## amorphous InGaZnO4, O atom (bonded to 2 In and 1 Zn; 2.93 Å from the defect) at interstitial H (charge -1; as H on metal; nearest metals Zn at 1.6 Å, In at 1.9 Å, Zn at 2.5 Å, Ga at 3.5 Å and Ga at 3.5 Å)
LAK on r2SCAN geometries results
remark: such values missed their lab check; a learned potential made the glass; usually not the lowest form at this charge
NQCC C_Q for ¹⁷O: 4.81 MHz

## AlN(0001) surface with NH2 on 75 % of the outermost Al atoms and NH3 on the remaining 25 %, one impact of a neutral 25 eV Ar atom, normal incidence, aimed 0.1 Å from the highest Al atom, on a line passing 0.75 Å from H 0.6 Å above the top and 0.90 Å from H 0.5 Å above the top, slab at 0 K, depth measured below the host's highest atom, negative above it
r2SCAN molecular dynamics results
remark: one trajectory, not a mean
projectile depth in the 1.2 fs snapshot: -3.45 Å
projectile depth in the 7.1 fs snapshot: -2.80 Å
projectile depth in the 13 fs snapshot: -2.16 Å
projectile depth in the 20.3 fs snapshot: -1.47 Å
projectile depth in the 32.4 fs snapshot: -0.86 Å
projectile depth in the 56.9 fs snapshot: -0.47 Å

## a-Al2O3 with 7.2 F/nm², ligand transfer F* + Ga(CH3)3 → CH3* + GaF(CH3)2, which hands CH3 to a top Al atom (originally bonded to 2 O and 2 F), 1.11 nm² slab cell
transition-state theory on RPBE//r2SCAN+rVV10 results
remark: r2SCAN+rVV10 missed its lab check on barriers; a higher saddle may lie on the way; one patch of a glass that a learned potential made; the products lie above the transition state; the saddle may be that of another motion; the surface is metastable, as it has a lower form; this method's largest rise lies between other states
log10 of the rate per vacant site in s⁻¹ for barrier crossing from the gas phase, 1 Torr and 150 °C: -5.1
log10 of the rate per vacant site in s⁻¹ for barrier crossing from the gas phase, 1 Torr and 250 °C: -4.3
log10 of the rate per vacant site in s⁻¹ for barrier crossing from the gas phase, 1 Torr and 350 °C: -3.6

## single adsorbed silver atom on (100)-oriented copper strained 3% in biaxial tension
RPBE results
remark: the same calculation in r2SCAN+rVV10 missed its lab check on metal adatoms
adsorption energy relative to the free atom (negative = bound): -1.937 eV

## ZrSiO4 (I41/amd), F on O's site next to La on Zr's site, charge 0, atom: O with 1 Si at 1.60 Å, 1 Zr at 2.17 Å and 1 La at 2.31 Å, 2.3 Å from the defect
DFT (r2SCAN) results
net Bader charge on O in the ground state: -1.49 e
Bader charge difference Δq of O (defective minus pristine crystal): -0.01 e

## reaction Ir(hfac)(CO)2* → Ir(hfac)(CO)* + CO* on Ir(111) precovered with 5.6 NH per nm², 1.61 nm² cell, hfac: hexafluoroacetylacetonate
rev-vdW-DF2 results
remark: this method missed its lab check on clean surfaces' barriers; the layer has a lower arrangement that the search missed; the barrier may be too high, as the path starts above the reactants' lowest state; counts from the reactant's rearranged layer; the top may be too high, as its layer is in a higher form than the reactant's; the search may have missed a lower arrangement of the layer
transition-state level on the energy profile, with the gas-phase reactant as zero: -1.94 eV
transition-state energy relative to that on the clean surface, both referenced to the gas phase: 0.59 eV

## CaMgSi2O6 in the amorphous state, reaction Si-O + HF → Si-F + H-O of one molecule with one Si-O bond, lowest located in a site search for this bond type
r2SCAN+rVV10 results
remark: barely checked against measurements; a learned potential made the glass; probably about 0.2 eV too low, to judge by coupled cluster on molecules; the search is unsure in glasses with a metal; the molecule may have easier ways to react; the attacked bond doesn't fully break
TS energy (relative to the isolated molecule and bare glass): -0.49 eV

## bulk crystalline HfF4 (C2/c), etch reaction HfF4(s) + N2H4(g) → HfF4(N2H4)(g)
r2SCAN+rVV10 results
energy change of the overall reaction per etched atom: 1.56 eV

## (10-10) surface of GaN with one NH2 group on each outermost gallium atom and one hydrogen atom on each outermost nitrogen atom, reaction N-H* + SiH3(NiPr2) → N-SiH3* + HNiPr2 (first ligand exchange), A_cell = 0.99 nm²
r2SCAN+rVV10 results
final-state Si–N bond length (new bond): 1.71 Å

## MgAl2O4 spinel (Fd-3m), Li on Al's site, with the pure elements as reservoirs
hybrid DFT (HSE06) results
remark: not checked against measurements
defect formation energy E^f for a mid-gap Fermi level: 4.43 eV
ground-state defect charge for E_F − E_V = E_g/2: -2 e
ΔE_f(q = +1) with the Fermi energy at the VBM: 7.54 eV
ΔE_f(q = 0) with the Fermi energy at the VBM: 8.32 eV
ΔE_f(q = -1) with the Fermi energy at the VBM: 9.81 eV
ΔE_f(q = -2) with the Fermi energy at the VBM: 11.62 eV

## gaseous Mo(CF3)F5, name: pentafluoro(trifluoromethyl)molybdenum
G0W0@ωB97X-D3(BJ)//ωB97X-D3(BJ) results
remark: not checked against measurements
IE of occupied level 1, numbered from the top with degenerate levels merged: 12.3 eV
IE of occupied level 2, numbered from the top with degenerate levels merged: 14.9 eV
IE of occupied level 3, numbered from the top with degenerate levels merged: 15.3 eV
IE of occupied level 4, numbered from the top with degenerate levels merged: 15.8 eV
IE of occupied level 5, numbered from the top with degenerate levels merged: 16.4 eV
IE of occupied level 6, numbered from the top with degenerate levels merged: 16.6 eV

## α-quartz germanium(IV) oxide, Co_i diffusion, path: the lowest for long-range travel along one line, charge +2
DFT (r2SCAN) results
remark: not checked against measurements
migration barrier E_m: 0.22 eV

## alpha-quartz silicon(IV) oxide (P3_221, no. 154), interstitial iridium atom (Ir_i), charge 0, spin 1/2, about C1 symmetry, nucleus: O with 2 Si at 1.63 to 2.03 Å and 1 Ir at 1.97 Å, 1.97 Å from the atom with the most spin
r2SCAN on HSE06 geometries results
remark: in a test radical the isotropic part was over 25% off the all-electron value
isotropic hyperfine parameter a for ¹⁷O: -8.30 MHz
uniaxial hyperfine constant b of the oxygen-17 nucleus (A∥ = a + 2b): -7.83 MHz

## m-Hf0.5Zr0.5O2 (110) slab in vacuum (P21/c, 8 cation layers), 38 Å² in-plane cell with alternate Hf and Zr layers, 1 O replaced by 1 × 2 Cl at each of the two surfaces
one-shot HSE06 on r2SCAN+rVV10 orbitals and geometries results
remark: not checked against measurements; the k-mesh can miss a band edge
depth of the valence band maximum below the higher of the two surface vacuum levels: 9.11 eV
ionization energy (IE) on the side with the lower vacuum energy: 8.97 eV
higher-vacuum-level-side electron affinity: 4.12 eV
EA (lower-vacuum-level face): 3.97 eV
calculated band gap E_g (counting any surface states): 5.0 eV

## Mg_5 on bare Si(100)-p(2×2) featuring buckled surface dimers, no passivation, best structure from the search, no reaction with the substrate
DFT (PBEsol) results
remark: the same calculation in r2SCAN+rVV10 missed its lab check; an atom lies within the surface; a cluster changed between flat and heaped in this method
per-atom energy with the bulk metal as zero: -0.25 eV
per-atom atomization energy of the supported cluster, to free atoms and the bare surface: 1.97 eV
fragmentation energy, N → 3 + 2 atoms, both fragments adsorbed: 0.57 eV

## a regular N atom near the interface of Si4O5N2 on Si(001), 0.1 Å into the amorphous Si4O5N2 from interface 2, total charge +1, reaction: H in a bond of the channel → H on the interface's N
hybrid DFT (HSE06) results
remark: one path at one site in one model; not checked against measurements
reverse activation energy: 1.98 eV